At the GW (G0W0 from r²SCAN) level, sodalite-type C4A3 shows a calculated bandgap of 6.79 eV.
At the HSEsol level, Ac1 Mg4 N12 Na1 Zn12 (No. 143) shows a calculated bandgap of 1.37 eV.
At the r²SCAN+rVV10 level, Al1 I1 O4 Y2 (No. 57) shows a calculated bandgap of 4.34 eV.
According to HSE06+D3, Cd2 In1 Li1 Te4 (No. 82) has a calculated bandgap of 1.98 eV.
According to hybrid DFT (HSE06), In6Ga17IrO36 (P1) has a calculated bandgap of 1.78 eV.
According to HSE06+D3, Ir1 Si1 Te3 (No. 148) has a calculated bandgap of 0.49 eV.
At the DD-r²SCANH with spin-orbit coupling level, Al2 Cu1 N4 P1 (No. 121) shows a calculated bandgap of 3.55 eV.
According to hybrid DFT (HSE06), Ac2 Be1 O4 (No. 14) has a calculated bandgap of 5.48 eV.
According to hybrid DFT (HSE06), K3SbO (P-1) has a calculated bandgap of 1.51 eV.
At the hybrid DFT (HSE06) level, Th7ZrN8H8 (F-43m) shows a calculated bandgap of 2.93 eV.
According to GW (G0W0 from r²SCAN), BaH2S4 (P21) (start: r²SCAN) has a calculated bandgap of 3.07 eV.
According to hybrid DFT (HSE06), S13 Ti1 Zn12 (No. 82) has a calculated bandgap of 1.66 eV.